{"formula": "orthorhombic AgCu2P2", "sg": "Cmcm, orthorhombic", "xc": "r2SCAN+rVV10", "magnetic moment per atom [μ_B/atom]": 0.00}
{"formula": "rhombohedral ordered GeTe0.25Se0.75", "sg": "R3m, rhombohedral", "xc": "r2SCAN+rVV10", "magnetic moment per atom [μ_B/atom]": 0.00}